Calculated properties

V4InGaN2 in P-6m2 by r²SCAN => average Bader volume of V 10.0 Å3, average Bader volume of In 22.0 Å3, average Bader volume of Ga 19.0 Å3, average Bader volume of N 10.2 Å3
MoNi9Ge2 in P4/mmm by r²SCAN => average Bader volume of Mo 12.7 Å3, average Bader volume of Ni 10.8 Å3, average Bader volume of Ge 12.7 Å3
monoclinic GaInZn2O5 in No. 8 by r²SCAN => average Bader volume of Zn 10.1 Å3, average Bader volume of In 11.8 Å3, average Bader volume of Ga 8.4 Å3, average Bader volume of O 13.1 Å3
rhombohedral MoSc3O6 in No. 148 by r²SCAN+U => average Bader volume of Sc 8.8 Å3, average Bader volume of Mo 12.5 Å3, average Bader volume of O 13.6 Å3
tetragonal Ir5Mg2GeB2 in No. 127 by r²SCAN => average Bader volume of Mg 5.1 Å3, average Bader volume of Ir 19.0 Å3, average Bader volume of Ge 11.3 Å3, average Bader volume of B 6.4 Å3
cubic NiLi6Br8 in No. 225 by r²SCAN+U => average Bader volume of Li 3.9 Å3, average Bader volume of Ni 11.3 Å3, average Bader volume of Br 36.1 Å3
UCo in I213 by r²SCAN => average Bader volume of U 17.9 Å3, average Bader volume of Co 12.7 Å3
orthorhombic Al2Pd5Ge in No. 55 by r²SCAN => average Bader volume of Pd 18.0 Å3, average Bader volume of Al 7.0 Å3, average Bader volume of Ge 12.6 Å3
orthorhombic Zn5Au6Cu in No. 65 by r²SCAN => average Bader volume of Cu 11.3 Å3, average Bader volume of Au 19.6 Å3, average Bader volume of Zn 11.2 Å3
orthorhombic Cu2Pt3Co in No. 65 by r²SCAN => average Bader volume of Co 9.8 Å3, average Bader volume of Pt 16.9 Å3, average Bader volume of Cu 10.2 Å3
orthorhombic Zn3LaP3 in No. 62 by r²SCAN => average Bader volume of La 21.4 Å3, average Bader volume of Zn 13.7 Å3, average Bader volume of P 24.8 Å3
tetragonal GaRu4Y5 in No. 123 by r²SCAN => average Bader volume of Y 14.8 Å3, average Bader volume of Ru 25.5 Å3, average Bader volume of Ga 26.2 Å3
orthorhombic SnPt8La2 in No. 38 by r²SCAN => average Bader volume of La 20.6 Å3, average Bader volume of Pt 19.9 Å3, average Bader volume of Sn 18.1 Å3
orthorhombic IrRuFeTa in No. 47 by r²SCAN => average Bader volume of Ta 12.1 Å3, average Bader volume of Fe 10.6 Å3, average Bader volume of Ru 16.0 Å3, average Bader volume of Ir 18.7 Å3
Ca3SiN3H in C2/c by r²SCAN => average Bader volume of Ca 13.1 Å3, average Bader volume of Si 3.3 Å3, average Bader volume of N 17.9 Å3, average Bader volume of H 14.8 Å3
orthorhombic Ir2PuCa2 in No. 71 by r²SCAN => average Bader volume of Ca 14.2 Å3, average Bader volume of Pu 24.8 Å3, average Bader volume of Ir 31.7 Å3
orthorhombic LiKBr2 in No. 63 by r²SCAN+rVV10 => average Bader volume of K 21.8 Å3, average Bader volume of Li 3.8 Å3, average Bader volume of Br 44.4 Å3
LuNb6Cl18 in R-3 by r²SCAN+rVV10 => average Bader volume of Lu 13.3 Å3, average Bader volume of Nb 13.6 Å3, average Bader volume of Cl 27.2 Å3
orthorhombic CoNb2B2 in No. 65 by r²SCAN => average Bader volume of Nb 12.6 Å3, average Bader volume of Co 13.8 Å3, average Bader volume of B 9.0 Å3
tetragonal Pd4TiZr5 in No. 123 by r²SCAN => average Bader volume of Zr 16.5 Å3, average Bader volume of Ti 16.1 Å3, average Bader volume of Pd 22.5 Å3
Cu11As3 in Amm2 by r²SCAN => average Bader volume of Cu 11.4 Å3, average Bader volume of As 16.7 Å3
monoclinic AmRb2Br6 in No. 12 by r²SCAN+rVV10 => average Bader volume of Rb 29.7 Å3, average Bader volume of Am 18.8 Å3, average Bader volume of Br 38.6 Å3
orthorhombic C3H10N2TeZn in No. 57 by r²SCAN+rVV10 => average Bader volume of N 13.3 Å3, average Bader volume of H 5.9 Å3, average Bader volume of Zn 15.5 Å3, average Bader volume of C 8.1 Å3, average Bader volume of Te 48.6 Å3
monoclinic Rh7Sc3P4 in No. 12 by r²SCAN => average Bader volume of Sc 10.2 Å3, average Bader volume of Rh 16.5 Å3, average Bader volume of P 14.7 Å3